Computed values

* GeNa2O4Zn (space group Pc, No. 7): r²SCAN+rVV10 formation energy per atom -1.92 eV/atom